Simulation summary

HSE06 ΔSCF on r2SCAN+rVV10 geometries run on β-Si₃N₄(0001) (6.0 NH₂/nm², 6.0 NH/nm²), C atom (bonded to 2 H, C and Ga; one of 3 alike) of intact adsorbed GaEt3, at a coverage of 0.67/nm² (remark: its lab check passed, but had no case like this) finished: C 1s core-level binding energy (CLBE, from the surface's pre-adsorption vacuum level, aligned to one measured peak) = 287.31 eV